## rhombohedral Hf2HgC [R-3m]
DFT (r2SCAN) results
resistivity at 300 K of a square wire 8 nm wide in r2SCAN: 29.6 μΩ cm

## rhombohedral Sc4B4CO [R3m]
DFT (r2SCAN) results
resistivity at 300 K of a square wire 8 nm wide in r2SCAN: 36.1 μΩ cm

## KCu3AuTe2 [P4/nmm]
DFT (r2SCAN) results
resistivity at 300 K of a square wire 8 nm wide in r2SCAN: 40.2 μΩ cm

## orthorhombic NbMoCN [Pmm2]
DFT (r2SCAN) results
resistivity at 300 K of a square wire 8 nm wide in r2SCAN: 50.7 μΩ cm

## hexagonal SrSi2 [P63/mmc]
DFT (r2SCAN) results
resistivity at 300 K of a square wire 8 nm wide in r2SCAN: 44.2 μΩ cm

## tetragonal DyCu2Al2 [I4/mmm]
DFT (r2SCAN) results
resistivity at 300 K of a square wire 8 nm wide in r2SCAN: 20.5 μΩ cm

## tetragonal SmAgBi2 [P4/nmm]
DFT (r2SCAN) results
resistivity at 300 K of a square wire 8 nm wide in r2SCAN: 41.9 μΩ cm

## trigonal Hf3Ti2SnB8 [P3m1]
DFT (r2SCAN) results
resistivity at 300 K of a square wire 8 nm wide in r2SCAN: 26.1 μΩ cm